Calculated properties

1. Hg2Cd3S5 [R3m]: r2SCAN V/N 26 Å³/atom
2. SnGe2S5Te [P1]: rVV10 polycrystalline shear modulus in the Voigt-Reuss-Hill approximation 15.61 GPa, E_VRH 41.05 GPa, Poisson's ratio ν_H in the Hill approximation 0.315
3. Pb3SSeTe [P3m1]: r2SCAN formation energy from the elements -0.4 eV atom⁻¹
4. Sn2Ge4Se2TeS3 [Cm]: MACE-MPA-0 (machine-learned potential) Θ_D (elastic) 189.0 K
5. Zn3AgAl2 [Pm]: PBEsol+D3(BJ) D(E) averaged from about 0.4 eV below to about 0.4 eV above E_F 0.298 states/eV per atom
6. HgZn4S4Se [R3m]: PET-OMAD-S (machine-learned potential) bulk modulus 68 GPa
7. AgCuIn4 [P4/mmm]: PET-OMat-S (machine-learned potential) V/N 23 Å³/atom
8. CuInSnTe3Se [P1]: SCAN+rVV10 (remark: doubtful: it includes the strain energy of another functional's geometry) formation energy from the elements -0.2 eV atom⁻¹
9. MoIrGe [F-43m]: LDA V/N 17 Å³/atom
10. Ni5Cd [P4/mmm]: PET-OMat-S (machine-learned potential) polycrystalline shear modulus in the Voigt-Reuss-Hill approximation 36.89 GPa, E_VRH 102.8 GPa, elastic constant C11 197.0 GPa, elastic constant C12 120.9 GPa, elastic constant C13 161.2 GPa, elastic constant C33 171.1 GPa
11. Ga5PBi3Sb [Imm2]: PBEsol Θ_D (elastic) 206.3 K
12. KHSe [R3m]: PBEsol crystal density 2.681 g/cc, mean nearest-neighbour distance 1.973 angstrom, a 5.093 angstrom, c-axis lattice parameter 9.850 angstrom, K-site bond length averaged over the 3 nearest neighbours 2.946 angstrom